First-principles data

Compound & Space group & Case & Functional & Strain energy [meV per atom] & Uniaxial stress σ (positive in tension) [GPa] \\
\hline
antiperovskite Sr3SnO & Pm-3m & +0.8% uniaxial strain along [001] & GGA-PBEsol & 0.441 & 0.671 \\